Computed values

oxidative addition reaction W(CO)5 + HBr → WHBr(CO)5 in the gas phase
functional: PW6B95-D3(BJ)//ωB97X-D3(BJ)
remark: the same calculation in ωB97M-V missed its lab check on activation energies; part of the path wasn't followed, so the barrier may be higher
TS enthalpy at 298 K relative to separated reactants (singlet pathway, step 1 of 2): -53.8 kJ/mol

gas-phase oxidative addition NbCp(CO)3 + SiH2Cl2 → NbH(SiHCl2)Cp(CO)3
functional: PW6B95-D3(BJ)//ωB97X-D3(BJ)
remark: the same calculation in ωB97M-V missed its lab check on activation energies
TS enthalpy at 298 K relative to separated reactants (singlet pathway, step 2 of 2): -103.6 kJ/mol

the gas-phase oxidative addition NiCl2 + N2H4 → Ni(NH2)2Cl2
functional: r²SCAN-D4//ωB97X-D3(BJ) (ωB97X-V for some structures)
remark: the same calculation in ωB97M-V missed its lab check on activation energies; spin-contaminated; part of the path wasn't followed, so the barrier may be higher
enthalpy of activation at 298 K measured from the separated reactants along the singlet path: 55.4 kJ/mol

the gas-phase ligand exchange Co(CH2CHCH2)(CO)3 + TiCl4 → CoCl(CO)3 + Ti(CH2CHCH2)Cl3
functional: PW6B95-D3(BJ)//ωB97X-D3(BJ)
remark: not checked against measurements
H(TS) − H(separated reactants) at 298 K for triplet step 2 of 2: 29.4 kJ/mol

homogeneous gas reaction OsO4 + BCl3 → OsO3(BCl2O)Cl (addition route)
functional: r²SCAN-D4//ωB97X-D3(BJ)
remark: not checked against measurements; DFT didn't confirm the whole path
TS enthalpy at 298 K relative to separated reactants (singlet pathway, step 1 of 2): 22.5 kJ/mol

gas-phase ligand exchange (hfac)Ir(CO)2 + N2H4 → Ir(NH2NH)(CO)2 + hfacH, Hhfac: hexafluoroacetylacetone (enol), hfac: hexafluoroacetylacetonate
functional: PBE0-D3(BJ)//ωB97X-D3(BJ)
remark: the same calculation in ωB97M-V missed its lab check on activation energies
TS enthalpy at 298 K relative to separated reactants (singlet pathway, step 1 of 2): 44.6 kJ/mol

the gas-phase addition CrO2Cl2 + NH3 → Cr(NH2O)(OH)Cl2
functional: PBE0-D3(BJ)//ωB97X-D3(BJ)
remark: not checked against measurements; part of the path wasn't followed, so the barrier may be higher
H(TS) − H(separated reactants) at 298 K for triplet step 2 of 2: -0.9 kJ/mol

the gas-phase oxygen transfer Ir(CH2CHCH2)(CO)3 + N2O → IrO(CH2CHCH2)(CO)3 + N2
functional: ωB97M-V//ωB97X-D3(BJ)
remark: this method missed its lab check on activation energies; a far lower saddle may exist
TS enthalpy at 298 K relative to separated reactants (singlet pathway, step 1 of 2): 179.0 kJ/mol

ligand redistribution MoBr4(g) + Al(CH3)3(g) → Mo(CH3)Br3(g) + Al(CH3)2Br(g)
functional: r²SCAN-D4//ωB97X-D3(BJ) (ωB97X-V for some structures)
remark: not checked against measurements; one step's saddle wasn't found in DFT
H(TS) − H(separated reactants) at 298 K for triplet step 2 of 2: -67.0 kJ/mol

gas-phase formation of Ta(NH2NH)(CH3)3Cl and HCl from Ta(CH3)3Cl2 and N2H4 by protonolysis
functional: CCSD(T)//ωB97X-D3(BJ)
remark: the same calculation in ωB97M-V missed its lab check on activation energies; one step's saddle wasn't found in DFT; its basis overbinds saddles with such heavy atoms, so the barrier is probably too low
TS enthalpy at 298 K relative to separated reactants (singlet pathway, step 2 of 2): -7.6 kJ/mol

ligand redistribution MoI4(g) + BCl3(g) → MoClI3(g) + BCl2I(g)
functional: ωB97M-V//ωB97X-D3(BJ)
remark: not checked against measurements
H(TS) − H(separated reactants) at 298 K for triplet step 1 of 2: 14.0 kJ/mol

the gas-phase oxidative addition Rh(hfac)(CO) + CH4 → RhH(hfac)(CH3)(CO), hfac: hexafluoroacetylacetonate
functional: PW6B95-D3(BJ)//ωB97X-D3(BJ)
remark: the same calculation in ωB97M-V missed its lab check on activation energies
TS enthalpy at 298 K relative to separated reactants (singlet pathway, step 2 of 2): -18.1 kJ/mol

gas-phase reaction RuCp2 + Si(OH)(OSiH3)3 → RuCp(OH) + Si(OSiH3)3(cyclo[CHCHCHCHCH]), second reactant: a molecular model of a lone silanol; surface modeled: silica
functional: ωB97M-V//ωB97X-D3(BJ)
remark: not checked against measurements; another of the model's groups binds in the highest saddle, which may lie too low
TS enthalpy at 298 K relative to separated reactants (singlet pathway, step 2 of 2): 261.0 kJ/mol

ligand redistribution PtHCl(CO)2(g) + SiH4(g) → PtH2(CO)2(g) + SiH3Cl(g)
functional: ωB97M-V//ωB97X-D3(BJ)
remark: not checked against measurements
TS enthalpy at 298 K relative to separated reactants (singlet pathway, step 1 of 2): 62.2 kJ/mol

vapour-phase ligand metathesis Pt(CH3)2(1,5-C8H12) + SiH2Cl2 → PtH(CH3)(1,5-C8H12) + SiHCl2CH3, cod: 1,5-cyclooctadiene
functional: PW6B95-D3(BJ)//ωB97X-D3(BJ)
remark: not checked against measurements; part of the path wasn't followed, so the barrier may be higher
TS enthalpy at 298 K relative to separated reactants (singlet pathway, step 2 of 2): 44.8 kJ/mol

the gas-phase reaction CoCp(CO)2 + Si(OCH3)(OSiH3)3 → Co(CH3O)(CO)2 + Si(OSiH3)3(cyclo[CHCHCHCHCH]), second reactant: a molecular model of a methoxy group; surface modeled: silica
functional: PW6B95-D3(BJ)//ωB97X-D3(BJ)
remark: not checked against measurements
TS enthalpy at 298 K relative to separated reactants (singlet pathway, step 2 of 2): 230.7 kJ/mol